Simulation summary

According to r²SCAN, SiSn [No. 8] (ε_biax = -1.5% in the (001) plane) has a longest Si–X distance (X = first-shell neighbor) of 2.606 Å and a relative change in the (001) interplanar spacing of 1.018 %.

According to r²SCAN, GeSiO4 [Cmmm] has a longest Si–X distance (X = first-shell neighbor) of 1.795 Å.

At the r²SCAN level, nickel monosilicide [No. 59] (uniaxial [100] strain of -0.75%) shows a longest Si–X distance (X = first-shell neighbor) of 2.370 Å and an average strain perpendicular to the loading direction of 0.256 %.

According to PBE, PtPd2Ni3Si3 [Amm2] (-0.8% biaxial strain in the (010) plane) has a longest Si–X distance (X = first-shell neighbor) of 2.571 Å and a relative change in the (010) interplanar spacing of 1.008 %.

According to PBE, C54 TiSi2 [Fddd] (-2% uniaxial strain along [001]) has a longest Si–X distance (X = first-shell neighbor) of 2.805 Å and an average strain perpendicular to the loading direction of 0.309 %.

According to r²SCAN, SiGe [No. 40] (uniaxial [100] strain of +0.8%) has a longest Si–X distance (X = first-shell neighbor) of 2.420 Å and an average strain perpendicular to the loading direction of -0.148 %.

According to PBEsol, TiSi2O6 [No. 21] (at p = 6 GPa) has a longest Si–X distance (X = first-shell neighbor) of 1.612 Å and a relative change in volume ΔV/V0 of -5.168 %.

At the r²SCAN level, Sn2Si3Ge5 [No. 44] (uniaxial [010] strain of -1.5%) shows a longest Si–X distance (X = first-shell neighbor) of 2.443 Å and an average strain perpendicular to the loading direction of 0.294 %.

According to PBEsol, YScSi2O7 [No. 5] (ε_biax = +1.6% in the (100) plane) has a longest Si–X distance (X = first-shell neighbor) of 1.656 Å and a relative change in the (100) interplanar spacing of -1.356 %.

At the r²SCAN level, Ge2Si3 [No. 44] shows a longest Si–X distance (X = first-shell neighbor) of 2.400 Å.

At the LDA level, RuCoNi2Si8 [No. 10] (ε_biax = -3% in the (001) plane) shows a longest Si–X distance (X = first-shell neighbor) of 2.965 Å and a relative change in the (001) interplanar spacing of 3.113 %.

According to PBE, Pd3Ni5Si8 [No. 6] (ε_biax = -3% in the (010) plane) has a longest Si–X distance (X = first-shell neighbor) of 2.731 Å and a relative change in the (010) interplanar spacing of 4.029 %.